First-principles data

[DFT (PBEsol)] β-Si3N4(0001) with 6.0 NH2/nm² and 6.0 NH/nm², band of the Hf-N stretch of N bonded to two C and Hf (mixed with the rock of CH3 bonded to N; one mode per cell) at the reacting site after the step N-H* + Hf(NMe2)4 → N-Hf(NMe2)3* + HNMe2, 1.5 nm² cell (remark: not checked against measurements; the product may have lower forms; less sure, as it couples to atoms that were held): I_IR per cell (E ⊥ surface) = 9.4 km/mol
[DFT (PBEsol)] cubic cobalt monoaluminide (CoAl) (space group Pm-3m, #221), freestanding 0.73 nm (111) film, 9 atomic layers, both faces Al-terminated, 300 K, current along [10-1], by projection on atomic spheres: proportion of the total ballistic conductance G_bal in atomic plane 5 from the top (a plane of aluminum) = 0.8 %
[HSE06 on r2SCAN geometries] amorphous multicomponent oxide with In, Ga and Zn cations in a mole ratio of 5:1:6, O atom (bonded to 1 In, 1 Ga and 2 Zn; to 1 In and 3 Zn without the defect; 2.80 Å from the defect) at interstitial H (charge -1; as a hydroxyl; nearest metals Zn at 2.4 Å, Zn at 2.4 Å, Zn at 2.4 Å, Ga at 2.6 Å and In at 2.7 Å) (remark: such values missed their lab check; a learned potential made the glass; it may ionize in a larger cell; metals trap two of the electrons, and in HSE06 such forms are almost never as stable as charge +1; includes a lasting rearrangement of the glass): NQCC C_Q for ¹⁷O = 2.71 MHz
[HSE06-D3(BJ)//r2SCAN+rVV10] amorphous SiO2 with 2.1 OSiMe3 and 2.1 OH per nm², etch step (*O)3Si(OH) + HF(g) + H2O(g) → (*O)2SiF(OH) + *OH + H2O(g) (HF breaking the Si-O back bond, with H2O as the proton's relay), at the Si that starts bonded to O at 1.60, O at 1.61, O at 1.62 and O at 1.65 Å, whose 1.61 Å bond breaks, 1.45 nm² cell (remark: one patch of a glass that a learned potential made; one site of one small amorphous model): calculated pre-reaction bandgap of the thin slab with surface states = 6.50 eV, position of the slab's highest filled level prior to reaction, with the vacuum level set to zero = -7.68 eV, energy of the lowest unoccupied state of the initial slab, referenced to vacuum = -1.18 eV, calculated E_LUMO − E_HOMO of the reacted thin slab (surface states counted, any gas product removed) = 6.51 eV, E_HOMO − E_vac of the slab (after the step, any gaseous product desorbed) = -7.61 eV, vacuum-referenced energy of the slab's lowest unoccupied state after reaction and desorption of any volatile product = -1.10 eV
[hybrid DFT (HSE06)] rutile SnO2 (space group P42/mnm), P on O's site, net spin 0 μB at charge +7 and 1 μB at charge +6, in a metastable form at charge +6 (remark: it has rearranged away from the named sites; one charge is never the lowest (negative U); an unsure charge correction): mass-weighted structural difference ΔQ = (Σ m_i ΔR_i²)^½ between charge states +7 and +6 = 3.20 amu^½ Å, max. atomic displacement, +7/+6 = 0.17 angstrom
[DFT (r2SCAN)] hexagonal titanium carbosilicide (Ti3SiC2) (space group P63/mmc, #194), interstitial molybdenum (Mo_i) diffusion: Bader charge on Mo at the saddle point = -0.54 e, m_Mo at the TS = 0 μ_B, V_rel (saddle point) = 15.0 Å³, minimum Mo-Si distance at the transition state = 2.41 angstrom, minimum Mo-Ti distance at the transition state = 2.47 angstrom
[hybrid DFT (HSE06)] 2H-moly disulfide, sulfur-site carbon paired with the sulfur vacancy (CS–VS), 2H polytype, at the measured lattice, charge 0, C3v symmetry, local vibrational mode: the 2nd highest of 2: harmonic frequency ω = 536 cm⁻¹
[RPBE] Cl substituting for Al at the coincidence interface of Al3Sc(111) with N-terminated wurtzite AlN(000-1), one solute atom per 1.16 nm², matched at 4:13 surface cells, rotated by 13.9°, AlN strained by 3.2% and 3.2% (remark: not checked against measurements; an idealized interface, with no sites tried inside the AlN; the solute relaxes over 1 Å off that site): min E_seg vs. substitutional solute in bulk Al3Sc (E_seg < 0: segregation favored) = -2.00 eV
[B2GP-PLYP-D3(BJ)//ωB97X-D3(BJ)] gas-phase dissociative ionization e⁻ + MgH(NEt2) → MgH + NEt2⁺ (rearranged) + 2 e⁻ (remark: not checked against measurements): E_th (thermochemical, 0 K) = 8.14 eV
[binary-encounter-Bethe (BEB) theory on G0W0 levels//ωB97X-D3(BJ)] gaseous RhCl2(NH2), name: amidodichlororhodium (remark: not checked against measurements; a ground state's spin is unsure): maximum total electron-impact ionization cross section = 15.9 Å², electron impact energy at maximum σ_ion = 73 eV
[transition-state theory with Eckart tunneling on PW6B95-D3(BJ)//ωB97X-D3(BJ)] gas-phase oxidative addition of Si2H6 to Ir(Me-amd)(CO)2, giving Ir(Me-amd)(SiH3)2(CO)2, Me-amd: N,N'-dimethylacetamidinate (remark: the same calculation in ωB97M-V missed its lab check on rates; may be far slower at low pressure): log10(k_∞/cm³ molecule⁻¹ s⁻¹) at 100 °C = -20.9, log10(k_∞/cm³ molecule⁻¹ s⁻¹) at 200 °C = -19.7, log10(k_∞/cm³ molecule⁻¹ s⁻¹) at 300 °C = -18.9, log10(k_∞/cm³ molecule⁻¹ s⁻¹) at 400 °C = -18.3
[DFT (r2SCAN)] O_i near Al2O3/As-terminated In0.5Ga0.5As(001), 0.4 Å into the In0.5Ga0.5As from interface 1, the upper As-terminated (001) face of In0.5Ga0.5As against Al2O3, bonded to 3 Al at charge 0, bonded to 3 Al at charge -2, Fermi level at the VBM of In0.5Ga0.5As, against O2 molecules (remark: one site in one model; the defect moves or rebonds away from this site; not checked against measurements): ΔE_f, charge state 0 = -2.98 eV
[RPBE] supported Nb_2 cluster on bare RuAl(110), lowest form found, unreacted with the surface (remark: the same calculation in r2SCAN+rVV10 missed its lab check): energy per atom to break the cluster up completely into isolated adatoms on the surface = -0.25 eV, binding energy of one atom to the rest of the adsorbed cluster, relative to an isolated adatom (positive if bound) = -0.49 eV, E_form per atom (vs. bulk metal) = 0.76 eV, per-atom atomisation energy of the adsorbed cluster into gas-phase atoms, leaving the clean slab = 5.63 eV
[DFT (PBEsol)] diffusion of the interstitial N in bulk IrAl (remark: the same calculation in r2SCAN missed its lab check): E_m = 0.49 eV
[r2SCAN+rVV10] C-substituted m-phase ZrO2 (P21/c) with an anion-site C fraction of 1.56% and a compensating O-vacancy fraction of 1.56%, stress-free, Zr32CO62 cell (remark: not checked against measurements): relative energy with respect to the ferroelectric Pca2_1 phase = -43.6 meV per formula unit
[TASK] interstitial O near the interfaces of the Si(001)/SiO2/HfO2 stack, 0.9 Å into the amorphous HfO2 from interface 2, the first interface of SiO2 with HfO2, bonded to 1 Hf + 1 O + 1 Si at charge 0, bonded to 1 Hf + 2 Si at charge -2 (remark: one site in one model; one charge is only metastable; includes a wider rearrangement of the stack; the defect moves or rebonds away from this site; not converged with the cell's size; its depth differs with its charge; the same calculation in HSE06 missed its lab check): (0/-1) charge transition level above the Si VBM = -0.46 eV, (0/-2) charge transition level above the Si VBM = -1.56 eV, (-1/-2) charge transition level above the Si VBM = -2.65 eV
[RPBE//rev-vdW-DF2] decomposition of surface-bound SiH3Cl to surface-bound SiH2Cl and H on Si-terminated IrSi(011) (b < a < c) bearing an F precoverage of 10.2 per nm², 1.57 nm² cell (remark: the layer has a lower arrangement that the search missed; the saddle has no imaginary mode on a rigid slab; the surface itself rearranges; counts from the reactant's rearranged layer; the top may be too high, as its layer is in a higher form than the reactant's; the search may have missed a lower arrangement of the layer; may include a further rebuilding of the surface; DFT didn't follow the whole path; the clean surface's value is doubtful): coverage-induced shift of the transition-state energy from its clean-surface value, both relative to the gas phase = 0.40 eV
[r2SCAN+rVV10//rev-vdW-DF2] SiH2Cl2(ads) → SiH2Cl(ads) + Cl(ads) on Si-terminated Mo3Si(110), CO-precovered at 3.0 nm⁻², 1.35 nm² cell (remark: the same calculation in rev-vdW-DF2 missed its lab check on clean surfaces' barriers): reverse reaction barrier with respect to separately adsorbed products = 0.27 eV, transition-state energy relative to the gas-phase reactant = -1.24 eV, coverage-induced shift of the transition-state energy from its clean-surface value, both relative to the gas phase = 0.11 eV
[r2SCAN ΔSCF] gallium mononitride (GaN), gallium-site calcium paired with a lithium interstitial defect (Ca_Ga–Li_i), charge 0, atom: N with 1 Li at 1.85 Å, 3 Ga at 1.93 to 1.94 Å and 1 Ca at 2.23 Å, 1.9 Å from the defect (remark: such values missed their lab check): N 1s binding energy shift with respect to the pristine bulk = -0.62 eV, initial-state term of ΔE_B(N 1s) (defective minus perfect crystal) = -0.78 eV, screening contribution to the N 1s binding-energy shift with respect to the pristine crystal = 0.16 eV
[DFT (PBEsol)] Mo(110) with no preadsorbed species, band of the skeletal bend at CH bonded to two C and three Mo (mixed with the symmetric Mo-C stretch of CH bonded to two C and three Mo; the 4th highest in wavenumber of 5 such; one mode per cell) at the reacting site after the step Pt(MeCp)Me3 → Pt(MeCp)Me2* + Me*, 1.1 nm² cell (remark: such values missed their lab check in r2SCAN+rVV10; other bonds also changed, which the equation doesn't show; the product may have lower forms): harmonic frequency ω = 369 cm⁻¹
[DFT (r2SCAN)] non-crystalline In-Ga oxide of metal composition In:Ga = 1:5, O atom (of a hydroxyl; neighbours Ga at 1.95 Å (which has 5 O), Ga at 2.18 Å (5 O); H at 0.965 Å; 0.97 Å from the defect) at interstitial H (charge -1; as a hydroxyl; nearest metals Ga at 2.6 Å, Ga at 2.7 Å, Ga at 2.8 Å, Ga at 2.9 Å and Ga at 3.0 Å) (remark: such values missed their lab check; a learned potential made the glass; metals trap two of the electrons, and in HSE06 such forms are almost never as stable as charge +1; includes a lasting rearrangement of the glass): NQCC C_Q for ¹⁷O = -7.00 MHz, EFG asymmetry parameter η = 0.35
[r2SCAN+rVV10] clean (001) surface of anatase TiO2, etch step CH3Cl(g) → CH3 (on 1 O) + Cl (on 1 Ti), with the surface's Ti-O parted (CH3Cl breaking its C-Cl bond), 1.28 nm² cell (remark: the surface is metastable, as it has a lower form): difference in zero-point energy between the transition state and the adsorbed state (TS minus adsorbed) = -0.02 eV, ZPE correction to the transition-state energy (vs. separated reactants) = 0.02 eV, ZPE correction to E_ads before reaction = 0.04 eV, zero-point correction to ΔE_r, infinitely separated reactants to product = 0.04 eV
[r2SCAN-D4/SMD//B3LYP-D4] HF + SiF2(OH)(GeH3) → SiF3(OH) + GeH4 (in water), undissociated molecules at 1 mol/L in pure water, no explicit solvent (remark: checked against only a few measurements; the continuum hydrates HF too weakly): Gibbs free energy of reaction at 25 °C = -132.4 kJ mol⁻¹
[HISS] fluorite calcium difluoride, fluorine-site oxygen (OF), net spin 1 μB at charge 0 and 0 μB at charge -1 (remark: this method missed its lab check): charge-state transition level (-1/0) referenced to the VBM = 5.19 eV, charge-state transition level (-1/0) under the CBM = 5.41 eV